With transition-state theory on ωB97M-V//r²SCAN+rVV10, we obtain for the reaction O-H* + MoO2Cl2 → O-MoO2Cl* + HCl at a full inhibitor layer of butanethiol (bound by BuSH + OH* → C4H9S* + H2O; 3.8 per nm²) on hydroxylated monoclinic HfO2(-111) surface with 2.3 terminal and 2.3 bridging OH groups per nm² (1.31 nm² cell, gas at 10 Pa) (remark: not checked against measurements; from a constrained structure, not a true saddle; the inhibitors move aside, over an unknown barrier; the products lie above the transition state; the separated products may be too high; with estimated vibrations) a log10 of net reaction events per site per second at 250 °C, disregarding competing reactions of -7.2, a log10 of net reaction events per site per second at 400 °C, disregarding competing reactions of -5.2 and a log10 of net reaction events per site per second at 550 °C, disregarding competing reactions of -4.0.
With transition-state theory on r²SCAN+rVV10, we obtain for the reaction O-H* + Ru(EtCp)(NC4H4) → O-Ru(NC4H4)* + EtCpH (Ru(EtCp)(NC4H4) = (ethylcyclopentadienyl)(pyrrolyl)ruthenium) on amorphous SiO2 with 4.1 OH per nm² (1.45 nm² cell, gas at 10 Pa) (remark: this method missed its lab check on sticking probabilities; a lower path may exist; an upper limit; one patch of a glass that a learned potential made; the adsorbed and transition states count from slightly different forms of the surface; the reference surface relaxed to a lower form; the slab has a lower form) a log10 of net reaction events per site per second at 150 °C, disregarding competing reactions of -18.2, a log10 of net reaction events per site per second at 250 °C, disregarding competing reactions of -12.2, a log10 of net reaction events per site per second at 350 °C, disregarding competing reactions of -9.5 and a log10 of net reaction events per site per second at 450 °C, disregarding competing reactions of -7.6.